DFT results

compound, space group, case, theory, result
Nb2CuAl, Pmmm, +0.5% biaxial strain in the (001) plane, LDA, density of states within about 0.2 eV of the Fermi energy 0.681 states/eV per atom
TiNbRuAl, "F-43m, #216", at 5 GPa, PBE, volume per atom 15 Å³/atom
MoSiC2, "P6_3mc, #186", -1% biaxial strain in the (0001) plane, LDA, density of states within about 0.2 eV of the Fermi energy 0.379 states/eV per atom
ordered MgS0.5Se0.5, "P3m1, #156", +2% uniaxial strain along [0001], PBEsol, mean ε_trans -0.627 %